Computed values

NiSi (nickel monosilicide) (Pmmn, No. 59); HSE06; density of states N(E) averaged over approximately EF ± 0.2 eV 0.193 states/eV per atom; mean Fermi speed 8.044 10⁵ m/s
ZnInZr₂ (P4/mmm, No. 123); r2SCAN (remark: doubtful); ρλ figure of merit for c-axis transport 23.28 10⁻¹⁶ Ω m²
CuNiZn₂ (P4/mmm, No. 123); r²SCAN+rVV10; volume per atom 11.9 Å³ per atom
CuW₂Ta₂ (I4/mmm, No. 139); MS-B86bl; density of states N(E) averaged over approximately EF ± 0.2 eV 0.609 states/eV per atom
Zn₅HgSe₆ (C222, No. 21); PET-MAD-S 1.6 (machine-learned potential) (remark: without LO-TO splitting); highest optical phonon frequency at Γ 224 cm^-1
Cd₃PbTe₄ (Cm, No. 8); PBEsol; calculated direct gap Eg,dir 1.194 eV
Cd₂MgSe₃ (P3̄m1, No. 164); WC; volume per atom 21.7 Å³ per atom
Bi₂CuF₈ (C2/m, No. 12); MGGAC; maximum atom-resolved spin moment 0.826 Bohr magnetons
CaGaAlTe4 (P4/nbm); HSE06; calculated direct gap Eg,dir 1.534 eV
ordered PbS₀.₈Se₀.₂ (C2/m, No. 12); PBEsol; Debye characteristic temperature from elastic data 225.6 K
ZnFr₄As₂ (R3̄m, No. 166), cell parameters taken from Fr₄ZnP₂; HSE06 (remark: without LO-TO splitting); highest optical phonon frequency at Γ 327 cm^-1
B₇N₅P₂ (I4̄m2, No. 119); MACE-MPA-0 (machine-learned potential) (remark: doubtful: it relaxed to a cell whose proportions differ from the given one's by over 8%; without LO-TO splitting); highest optical phonon frequency at Γ 1035 cm^-1